Simulation summary

Formula, Space group, Method, Reflectance at 450 nm [%], Reflectance at 550 nm [%], Reflectance at 633 nm [%], Reflectance at 650 nm [%]
Mo6GaGe, Pm-3, DFT-r2SCAN, 59, 59, 59, 59
Ba-Rh-Ga compound BaRhGa, P213, DFT-r2SCAN, 49, 54, 53, 52
Sc-Ag-Sn compound Sc3Ag2Sn, Cmmm, DFT-r2SCAN, 40, 45, 46, 47
zirconium nickel phosphide (Zr5Ni4P4), I4/m, DFT-r2SCAN, 42, 46, 50, 50